Calculated properties

[HISS+SOC] BaSrSi (Pnma, #62): effective mass of electrons = 0.19 m_0